Compound	Method	Remark	Reaction barrier measured from the adsorbed reactant [eV]
the reaction SiH3SiH2SiH2* → SiH2SiH2* + SiH3* on Si/Ti-terminated C54-TiSi2(131) (axes a < b < c)	rev-vdW-DF2	this method missed its lab check; a bond is so stretched that an adsorbate may be little more than its pieces; the path may not begin at the reactant's pose	0.52
reaction AlCpI* → Al(Cp)* + I* on Al-terminated Al3Ta(110)	r2SCAN+rVV10//rev-vdW-DF2	the same calculation in rev-vdW-DF2 missed its lab check; the top lies below the separated reactants or products	0.26
H-transfer step from adsorbed SiHI to the Mo(321) surface, SiHI* → SiI* + H*	RPBE//rev-vdW-DF2	-	0.05
RhO* dissociation to Rh* and O* on the Rh(111) surface	RPBE//rev-vdW-DF2	-	0.13